Computed values

| Compound | Symmetry | System | Functional | Remark | Formation energy [eV per atom] |
|---|---|---|---|---|---|
| Sr2Cu2In2Se5S | Cm | - | PET-OMat-S (machine-learned potential) | - | -0.9 |
| MgMoF6 | C2/m | sheet, 1 layer | LDA | doubtful: it includes the strain energy of another functional's geometry | -2.9 |
| YRh2Zn2 | P4/mbm | - | PBEsol | - | -0.5 |
| BaRh6Si4 | P-6m2 | - | PET-OMat-S (machine-learned potential) | - | -0.8 |
| AgSnSb | Pbca | - | PBEsol | doubtful: the k-mesh, or the interpolation on it, may be too coarse | 0.0 |
| Zr2Co2Al | Immm | - | r²SCAN | - | -0.4 |
| Cd2Pb4Sn6Te10SeS | P1 | - | PBEsol | - | -0.3 |
| CaAlF6 | Fm-3m | - | SevenNet-0 (machine-learned potential) | - | -3.2 |
| VZn5Pt3 | Imm2 | - | HSE06 | - | -0.5 |
| Rb2MoWCl12 | R-3m | - | PBEsol | - | -1.2 |
| GeSiO4 | P2_1/c | - | MACE-MPA-0 (machine-learned potential) | - | -2.3 |
| TiTaMoCo | F-43m | - | r²SCAN | - | -0.2 |
| Sc5CoGa4 | P4/mmm | - | HSE06 | doubtful: it includes the strain energy of another functional's geometry | -0.6 |
| Ta2Mo2WCrN6 | Cm | - | MS-B86bl | doubtful: it includes the strain energy of another functional's geometry | -0.4 |
| In5P4Sb | Cm | - | HSE06 | - | -0.3 |
| Sr2TaNO3 | Cmcm | - | PBEsol | - | -2.6 |